First-principles data

[r2SCAN+rVV10] Al3GaAs4 (space group P-3m1): electronic density of states near the Fermi level (within about 0.2 eV) = 0.254 states/eV per atom
[rev-vdW-DF2] SnMoS2Se2 (space group P3m1): electronic density of states near the Fermi level (within about 0.2 eV) = 0.275 states/eV per atom
[LAK] Pd4GeSi3 (space group Pm), -1% (010) biaxial strain: electronic density of states near the Fermi level (within about 0.2 eV) = 0.224 states/eV per atom
[r2SCAN meta-GGA] NiSi (space group Pmmn), 8 GPa: electronic density of states near the Fermi level (within about 0.2 eV) = 0.254 states/eV per atom, average vF = 6.062 10⁵ m/s
[r2SCAN+D3(BJ)] GaBNSb (space group P-6m2): electronic density of states near the Fermi level (within about 0.2 eV) = 0.051 states/eV per atom
[DFT-LDA] SnCuAg2 (space group P21/m), -1.2% (001) biaxial strain (remark: doubtful: the k-mesh, or the interpolation on it, may be too coarse): electronic density of states near the Fermi level (within about 0.2 eV) = 0.258 states/eV per atom
[GGA-PBEsol] CSi7 (space group Pm), uniaxially strained by -4.5% along [100], zero transverse strain: electronic density of states near the Fermi level (within about 0.2 eV) = 0.098 states/eV per atom
[GGA-PBEsol] Fe4Zr3Sb2 (space group P-62m), 3 GPa: electronic density of states near the Fermi level (within about 0.2 eV) = 0.806 states/eV per atom
[GGA-PBEsol] Sn2GeSi7 (space group R3m), -1.5% (0001) biaxial strain: electronic density of states near the Fermi level (within about 0.2 eV) = 0.112 states/eV per atom, elastic strain energy = 5.548 meV atom⁻¹, average in-plane normal stress (+ tensile, − compressive) = -2.520 GPa
[LAK] Hf3TiN4 (space group I4/mmm), +2.4% biaxial strain in the (001) plane: electronic density of states near the Fermi level (within about 0.2 eV) = 0.361 states/eV per atom
[vdW-DF2] AgCo3 (space group P-6m2): electronic density of states near the Fermi level (within about 0.2 eV) = 0.943 states/eV per atom, average vF = 2.931 10⁵ m/s, spin polarisation in the vicinity of the Fermi level = -67.93 %, maximum local spin moment = 1.619 μB
[GGA-PBE] MnCrEu2Sb4 (space group Imm2), with the lattice vectors of Eu2CrMnBi4 (remark: doubtful): electronic density of states near the Fermi level (within about 0.2 eV) = 1.087 states/eV per atom, spin polarisation in the vicinity of the Fermi level = 86.25 %
[TPSS] Al2CuAgNi2 (space group Amm2), +2.4% (001) biaxial strain: electronic density of states near the Fermi level (within about 0.2 eV) = 0.401 states/eV per atom
[GGA-PBE] CsCl-type RuZr, 3 GPa: electronic density of states near the Fermi level (within about 0.2 eV) = 0.306 states/eV per atom, average vF = 6.120 10⁵ m/s, orientationally averaged unscreened plasma frequency = 4.834 eV, (ρλ)_avg over directions = 16.39 10⁻¹⁶ Ω m²
[SCAN] AlMnLa2O6 (space group P4/mmm): electronic density of states near the Fermi level (within about 0.2 eV) = 0.080 states/eV per atom, maximum local spin moment = 3.652 μB
[GGA-PBEsol] TiLuSeO6 (space group P312) (remark: doubtful: the average over energy may be far from the value at the Fermi level itself, and can even change the other way): electronic density of states near the Fermi level (within about 0.2 eV) = 0.489 states/eV per atom
[DFT-LDA] Al3PtRu4Ti2 (space group R3m), uniaxially strained by +3% along [0001], zero transverse strain: electronic density of states near the Fermi level (within about 0.2 eV) = 0.357 states/eV per atom, elastic strain energy = 13.73 meV atom⁻¹, σ (uniaxial, tension positive) = 10.41 GPa
[AM05] 3R-NbSe2: electronic density of states near the Fermi level (within about 0.2 eV) = 0.850 states/eV per atom, average vF = 2.701 10⁵ m/s
[RPBE+D3] Be2Si (space group Fm-3m), -1% biaxial strain in the (001) plane: electronic density of states near the Fermi level (within about 0.2 eV) = 0.134 states/eV per atom, elastic strain energy = 0.899 meV atom⁻¹, average in-plane normal stress (+ tensile, − compressive) = -1.263 GPa
[DFT-LDA] Pb2Co2RuMn (space group P-3m1): electronic density of states near the Fermi level (within about 0.2 eV) = 0.585 states/eV per atom, spin polarisation in the vicinity of the Fermi level = 33.08 %, maximum local spin moment = 3.345 μB
[DFT-LDA] InAgSTe (space group R3m): electronic density of states near the Fermi level (within about 0.2 eV) = 0.403 states/eV per atom, average vF = 5.287 10⁵ m/s
[DFT-LDA] Ag2AuRuLu4 (space group R-3m): electronic density of states near the Fermi level (within about 0.2 eV) = 0.549 states/eV per atom
[GGA-PBE] AgCd (space group Fd-3m): electronic density of states near the Fermi level (within about 0.2 eV) = 0.254 states/eV per atom, average vF = 14.89 10⁵ m/s
[PW91] ZrMoCN (space group P-3m1): electronic density of states near the Fermi level (within about 0.2 eV) = 0.585 states/eV per atom